DFT results

When interstitial-type H defect near the boundary of non-crystalline HfO$_2$ on non-crystalline InGa$_3$Zn$_2$O$_8$ (amorphous InGa$_3$Zn$_2$O$_8$ layer, 1.4 Å away from interface 1, bonded to 1 oxygen when the charge is +1, and to 1 indium and 1 zinc when it is -1) is calculated with TASK (remark: one site in one model; shallow levels aren't counted), the stable defect charge from VBM to CBM of amorphous InGa$_3$Zn$_2$O$_8$ is 1 e.
We ran HISS on O vacancy in the vicinity of the a-InGa$_3$Zn$_2$O$_8$/a-Al$_2$O$_3$ interface (0.4 Å deep in a-Al$_2$O$_3$, measured from interface 2) (remark: one site in one model; shallow levels aren't counted; includes a wider rearrangement of the stack; a lower structure may be missing) and found that its stable defect charge from VBM to CBM of amorphous InGa$_3$Zn$_2$O$_8$ is 2 e.